At the r2SCAN ΔSCF level, an N atom (bonded to 5 Ti at 2.00 to 2.15 Å; 2.1 Å from the defect's centre; 1.1 Å into the electrode from the electrode's outer plane that the polarization points towards) (the higher in binding energy of 2 such) at a Ti vacancy (in the electrode's outer plane that the polarization points towards) in a stack of orthorhombic Hf0.5Zr0.5O2 between TiN(111) electrodes with 5.6 more O per nm² (remark: atoms' shifts narrowly missed their lab check; one small model of the interface; the oxide has a head-to-head domain wall) shows a core-level N 1s binding-energy shift (relative to the same atom without the defect) of -0.66 eV.
According to ωB97M-V without VV10//ωB97X-D3(BJ), gaseous Co(PF3)3 (name: tris(trifluorophosphine)cobalt) has a dipole moment of 0.23 D.
According to r2SCAN meta-GGA, GaAs in F-43m, No. 216 (sheared along [11-2] on (111), cell otherwise free to relax) has a true shear stress (at 42% shear strain) of 6.32 GPa and a true shear stress (at 45.5% shear strain) of 6.23 GPa.
At the transition-state theory on rev-vdW-DF2//r2SCAN+rVV10 level, the etch step (*Si)3SiCl + HCl(g) → (*Si)2SiCl2 + *SiH (HCl breaking the Si-Si back bond) on mono-Cl-terminated Si(111), one Cl per top-layer Si (1.15 nm² surface cell) (remark: r2SCAN+rVV10 missed its lab check on barriers; other bonds change too) shows a log10 of the rate of crossing the barrier in s⁻¹ (from the gas at 1 Torr, per free site, 25 °C) of -42.1, a log10 of the rate of crossing the barrier in s⁻¹ (from the gas at 1 Torr, per free site, 250 °C) of -23.0, a log10 of the rate of crossing the barrier in s⁻¹ (from the gas at 1 Torr, per free site, 600 °C) of -12.8 and a log10 of the rate constant of crossing the barrier in s⁻¹ (from the adsorbed state, 25 °C) of -35.4.
At the LDA on r2SCAN+rVV10 geometries level, a (001)-oriented SrRuO3/P4mm-KNbO3/SrRuO3 heterostructure with RuO2-terminated electrodes under short-circuit boundary conditions (monodomain ferroelectric of 17 cation planes with KO terminations, cubic-perovskite-type SrRuO3 epitaxially strained to it, atomically sharp interfaces) (remark: the same calculation in r2SCAN+rVV10 missed its lab check; sensitive to spin; a band edge may be pinned at the Fermi level; includes any change in the interface's bonding) shows a change in the electron barrier on polarization switching (pointing away from the electrode minus toward it) of 0.81 eV.
At the optB88-vdW//rev-vdW-DF2 level, the splitting of adsorbed SiCl3CH3 into adsorbed SiCl2CH3 and one chlorine adatom on the silicon-terminated (10-11) plane of hexagonal MoSi2 (remark: not checked against measurements) shows a reaction energy (each species adsorbed separately) of -0.63 eV.
According to scalar-relativistic r2SCAN, a neutral Ge atom interacting with a neutral Mo atom in vacuum (pair energy minus the sum of the isolated-atom energies, lowest state found) (remark: not checked against measurements) has an interaction energy (0.7 Å apart) of 620.3 eV, an interaction energy (0.8 Å apart) of 373.0 eV, an interaction energy (0.9 Å apart) of 234.7 eV, an interaction energy (1 Å apart) of 150.7 eV, an interaction energy (1.1 Å apart) of 97.57 eV and an interaction energy (1.2 Å apart) of 63.28 eV.
According to r2SCAN+rVV10//rev-vdW-DF2, the elementary step CHNH2* → CNH2* + H* at the Al/Co-terminated (110) surface of CoAl (remark: the same calculation in rev-vdW-DF2 missed its lab check; the saddle is mainly another motion than the bond's breaking; the slab's lower magnetic state isn't used) has an activation barrier from the adsorbed reactant of 0.26 eV.
At the r2SCAN+rVV10 level, Pca2₁ Hf0.5Zr0.5O2 with 6.25% Ca on cation sites, compensated by vacancies on 3.12% of O sites ((111) thin film under -2% epitaxial strain, equal biaxial, one Hf15Zr15Ca2O62 SQS supercell, single-domain, Cartesian 1 along the longest lattice vector of the polar cell, 3 along +P with fluorite as the zero of polarization) (remark: not checked against measurements) shows an elastic constant C44 of 87 GPa, an elastic constant C55 of 80 GPa and an elastic constant C66 of 112 GPa.
According to harmonic transition-state theory on optB88-vdW//rev-vdW-DF2, the surface reaction SiH2F2_ads → SiHF2_ads + H_ads on single-crystal Mo(110) (remark: the same calculation in rev-vdW-DF2 missed its lab check on barriers; it probably has a faster way to split) has a log10 of the forward rate constant in s⁻¹ (200 °C) of 12.8, a log10 of the forward rate constant in s⁻¹ (300 °C) of 12.8, a log10 of the forward rate constant in s⁻¹ (400 °C) of 12.9, a log10 of the backward rate constant in s⁻¹ (300 °C, per site at unit coverages) of 10.3 and a log10 of the reaction probability per collision from the gas (300 °C) of 0.0.
At the r2SCAN meta-GGA level, an O atom (bonded to 1 In and 2 Ga; 2.46 Å from the defect) at an O vacancy holding one H (charge -1; as H on metal; the missing O was bonded to 1 In, 1 Ga and 1 Zn; nearest metals In at 1.9 Å, Ga at 2.1 Å, Zn at 2.1 Å, Ga at 2.8 Å and Ga at 3.2 Å) in InGaZnO4 in the amorphous phase (remark: not checked against measurements; a learned potential made the glass; it may ionize in a larger cell; metals trap two of the electrons, and in HSE06 such forms are almost never as stable as charge +1; without the cell's charged background, about 0.2 eV higher per unit of positive charge; with the core hole its sign may differ) shows an initial-state O 1s binding-energy shift (relative to its element's mean in the defect-free film) of -0.18 eV and an initial-state O 1s binding-energy shift (relative to the same atom without the defect) of -0.04 eV.
At the HSE06 hybrid DFT level, a near-interface interstitial H atom in the pseudomorphic Al0.25Ga0.75N-on-GaN(0001) stack (5.3 Å into the GaN from interface 1, the Ga face, (0001), of GaN against Al0.25Ga0.75N, bonded to 1 N at charge +1, bonded to 3 Ga at charge -1, Fermi level at the VBM of GaN, against H2 molecules) (remark: one site in one model; not checked against measurements) shows a formation energy (charge +1) of -0.71 eV, a formation energy (charge 0) of 3.02 eV and a formation energy (charge -1) of 5.04 eV.
At the optB88-vdW level, hcp Hf in P63/mmc shows a change in relaxed volume from rev-vdW-DF2's of 0.7 %.
At the PBE0-D3(BJ) level, gaseous In(nPr)3 shows a dipole moment of 0.22 D, a HOMO energy of -6.38 eV, a calculated HOMO-LUMO gap of 5.60 eV, a zero-point energy of 730.9 kJ/mol, a standard entropy at 298 K of 523 J/(mol K) and a harmonic wavenumber of the strongest infrared band of 3089 cm-1.
At the HSE06 on r2SCAN geometries level, an O atom (bonded to 1 In, 1 Ga and 2 Zn; 3.83 Å from the defect) at an O vacancy holding one H (charge -1; as H on metal; the missing O was bonded to 2 In, 1 Ga and 1 Zn; nearest metals In at 2.1 Å, Zn at 2.1 Å, Ga at 2.1 Å, In at 2.2 Å and Zn at 3.3 Å) in amorphous 2:1:3 indium-gallium-zinc oxide (remark: such values missed their lab check; a learned potential made the glass; metals trap two of the electrons, and in HSE06 such forms are almost never as stable as charge +1; includes a lasting rearrangement of the glass) shows a quadrupole coupling C_Q of ¹⁷O of 3.46 MHz.
According to RPBE//rev-vdW-DF2, the splitting of adsorbed Al(N(CH3)2)2Cl into surface-bound Al(N(CH3)2)2 and one chlorine adatom on the aluminum-terminated (100) face of RuAl (remark: this method puts whole depositions too far uphill) has a reaction energy (each species adsorbed separately) of 0.31 eV.
At the r2SCAN-D4//ωB97X-D3(BJ) level, gaseous Fe(acac) (name: (acetylacetonato)iron) (remark: not checked against measurements) shows an anion vertical detachment energy of 0.96 eV.
According to PBE0-D3(BJ)//ωB97X-D3(BJ), the gas-phase dissociative ionization e⁻ + GaEtCl2 → GaCl2⁺ + C2H5 + 2 e⁻ (remark: not checked against measurements) has a thermochemical threshold energy at 0 K of 11.09 eV.
At the r2SCAN+rVV10 level, H2S adsorbed on zinc-blende ZnS(110), with one H2S for each top Zn, a third of them split into SH and H (coverage 0.82 × 10¹⁴ cm⁻², molecular state) shows a deformation energy of the surface of 0.02 eV, a deformation energy of the adsorbate of 0.00 eV, an interaction energy of the deformed adsorbate and surface of -0.33 eV, a nonlocal dispersion term of the adsorption energy of -0.13 eV, a zero-point energy change on adsorption of 0.04 eV and a highest harmonic wavenumber of the adsorbate of 2670 cm-1.
According to r2SCAN meta-GGA, a Ga atom (neighbours O at 1.81, 1.90 and 1.96 Å; H at 1.62 Å; nearest metal In at 2.99 Å; 1.62 Å from the defect) at an O vacancy holding one H (charge +1; as H on metal; the missing O was bonded to 1 In and 2 Ga; nearest metals Ga at 1.8 Å, In at 2.0 Å, Ga at 2.7 Å, Zn at 3.2 Å and In at 3.3 Å) in amorphous 2:1:1 indium-gallium-zinc oxide (remark: such values missed their lab check; a learned potential made the glass) has a quadrupole coupling C_Q of ⁷¹Ga of -26.8 MHz and a field-gradient asymmetry η of 0.51.
According to optB88-vdW//rev-vdW-DF2, CN on Ir(211) (surface cell area 1.09 nm²) (remark: the surface itself rearranges) has a mean formation energy per adsorbate (14.6 per nm², against CH4(g), NH3(g) and H2(g)) of 2.95 eV.
According to ωB97M-V/C-PCM//B3LYP-D4, the aqueous oxidation of the Ga-P bond of Ga(OH)2(H2O)-PH2 (a cluster model of GaP) by H2O2 (3 further explicit waters, etchant at 1 mol/L, an alternative to the lowest path found, multistep oxidation) (remark: this method missed its lab check; probably too high, as this functional overestimates saddles with a long O-O bond; the metal has fewer neighbors than in many solids, so may react far more easily than its film; the metal may hold too few waters; ωB97M-V's barriers on metals are below measured ones) has a Gibbs energy barrier at 25 °C (largest rise from the reactants or any minimum reached first) of 126.1 kJ/mol.
According to r2SCAN+rVV10, one NH3 molecule in hydrogenated amorphous silicon nitride (SiN:H) with 20% H (modelled as Si44N62H26) (at one cell's bottleneck, in a ring of 8 Si and 8 N atoms, centred 1.26 Å from the nearest atom of the undisturbed glass, closest contact H to N 1.48 Å, at the transition state) (remark: the glass is a bond-switching model; for the intact gas, which may also react with the glass) has a harmonic wavenumber of the guest with the glass held still (highest mode) of 3490 cm-1, a harmonic wavenumber of the guest with the glass held still (2nd highest mode) of 3390 cm-1, a harmonic wavenumber of the guest with the glass held still (3rd highest mode) of 2650 cm-1, a harmonic wavenumber of the guest with the glass held still (4th highest mode) of 1650 cm-1, a harmonic wavenumber of the guest with the glass held still (5th highest mode) of 1570 cm-1 and a harmonic wavenumber of the guest with the glass held still (6th highest mode) of 1350 cm-1.
At the LC-ωPBE-D3(BJ)/SMD//B3LYP-D4 level, the cleavage of the Si–N bond of the silicon nitride cluster model Si(NH2)3-NH2 by H3PO4 in aqueous solution (associative attack at 1 molar etchant, with 3 more water molecules included explicitly) (remark: this method missed its lab check) shows a Gibbs energy of the reactant complex relative to the separated reactants (25 °C) of -19.2 kJ/mol, a Gibbs energy of the first transition state relative to the separated reactants (Si-O forms and H transfer, 25 °C) of -2.1 kJ/mol, a Gibbs energy of the first intermediate relative to the separated reactants (adduct, 25 °C) of -91.4 kJ/mol, a Gibbs energy of the second intermediate relative to the separated reactants (adduct, 25 °C) of -91.0 kJ/mol, a Gibbs energy of the second transition state relative to the separated reactants (2 H transfers, 25 °C) of -63.3 kJ/mol and a Gibbs energy of the third intermediate relative to the separated reactants (adduct, 25 °C) of -74.7 kJ/mol.
At the ωB97M-V/SMD//B3LYP-D4 level, hydrolytic cleavage of the indium–oxygen bond of the In2O3 model compound In(OH)F(H2O)-OIn(OH)2(H2O) by H2O in an aqueous medium (extra explicit H2O: 3, medium: pure water, reaction: hydrolysis) (remark: this method missed its lab check; the metal has fewer neighbors than in many solids, so may react far more easily than its film; the metal may hold too few waters; ωB97M-V's barriers on metals are below measured ones; forms with a further bridge, which can be much lower, were left out) shows a gas-phase electronic part of the Gibbs energy barrier at 25 °C of 10.0 kJ/mol, a continuum solvation part of the Gibbs energy barrier at 25 °C of 32.6 kJ/mol, a zero-point part of the Gibbs energy barrier at 25 °C of 2.1 kJ/mol, a thermal enthalpy part of the Gibbs energy barrier at 25 °C of -2.8 kJ/mol and an entropic (-TΔS) part of the Gibbs energy barrier at 25 °C of 4.4 kJ/mol.
At the RPBE//r2SCAN+rVV10 level, the reaction Hf(PMe3)* + 4 F* → Hf vacancy + HfF4(PMe3)(g) at a top Hf atom (originally bonded to already come out onto the surface, 6.3 Å from its site, and has 6 F) on fluorinated (-111) surface of monoclinic HfO2 with 18.3 F atoms per nm² (on a reconstructed surface, cell area 1.31 nm²) (remark: not checked against measurements; a state may be metastable; the surface has many rebuilt forms, and lower ones may exist; the surface is metastable, as it has a lower form) shows a desorption energy of the etch product of 0.81 eV.
At the HSE06 on r2SCAN geometries level, an O atom (bonded to 1 Ga and 3 Zn; 2.92 Å from the defect) at an O vacancy holding two H (charge 0; as two H on metals; the missing O was bonded to 2 Ga and 1 Zn; nearest metals Ga at 1.8 Å, Zn at 2.0 Å, Zn at 2.5 Å, Zn at 2.6 Å and Zn at 3.5 Å) in amorphous Ga-Zn oxide (Ga:Zn = 1:2) (remark: such values missed their lab check; a learned potential made the glass; includes a lasting rearrangement of the glass) shows a quadrupole coupling C_Q of ¹⁷O of -2.63 MHz.
According to r2SCAN-D4/SMD//B3LYP-D4, HF + Si(OH)3(OGe(OH)3) → SiF(OH)3 + Ge(OH)4 (in water) (1 M undissociated species in pure water, implicit solvent only) (remark: checked against only a few measurements; the continuum hydrates HF too weakly) has a Gibbs energy of reaction at 25 °C of -41.7 kJ/mol.
At the RPBE//rev-vdW-DF2 level, the reaction 19/6 NiAl(s) + NiCl2(g) → 5/6 Ni5Al3(s) + 1/3 [AlCl3]2(g) (remark: this method missed its lab check, putting depositions too far uphill) shows an electronic reaction energy of -2.80 eV, a reaction free energy with each gas at 1 bar (200 °C) of -2.14 eV, a reaction free energy with each gas at 1 bar (300 °C) of -2.01 eV and a reaction free energy with each gas at 1 bar (400 °C) of -1.88 eV.
According to LAK on r2SCAN geometries, an O atom (neighbours Ga at 1.90 Å (which has 5 O), Ga at 1.97 Å (3 O), Ga at 2.17 Å (5 O); 3.02 Å from the defect) at interstitial H (charge -1; as H on metal; nearest metals Ga at 1.5 Å, Ga at 2.3 Å, Ga at 3.0 Å, Ga at 3.4 Å and Ga at 3.5 Å) in Ga2O3 in the amorphous phase (remark: such values missed their lab check; a learned potential made the glass; usually not the lowest form at this charge; includes a lasting rearrangement of the glass) has a quadrupole coupling C_Q of ¹⁷O of 3.71 MHz and a field-gradient asymmetry η of 0.56.
At the r2SCAN meta-GGA level, one impact of a neutral 25 eV Ar atom on Cl-terminated Si0.5Ge0.5(100)-(2×1) (one Cl per dimer atom) (incident along the normal, on a line that passes 0.53 Å from Cl 2.0 Å above the top and 1.22 Å from Ge at the top, slab at 0 K, at the moment of the greatest force on the projectile) (remark: not checked against measurements; one trajectory, not a mean) shows a potential energy (relative to the slab at rest and the projectile far away) of 12.61 eV.
At the r2SCAN meta-GGA level, fluorine hopping between interstitial positions in TiSi in Pnma, No. 62 (at the highest-energy saddle point for 3D diffusion, F coordinated by 1 Si and 2 Ti) shows a vibrational energy ħω of F in the fixed host (lower of two modes across the path) of 55 meV and a vibrational energy ħω of F in the fixed host (higher of two modes across the path) of 57 meV.